Computed values

According to DFT-r2SCAN, Rb2KGaO(O2)2 [P-1] has a modulus of elasticity in shear of 18 GPa and an elastic modulus of 46 GPa.

At the DFT-r2SCAN level, Ti4WC4 [I4/m] shows a modulus of elasticity in shear of 157 GPa and an elastic modulus of 386 GPa.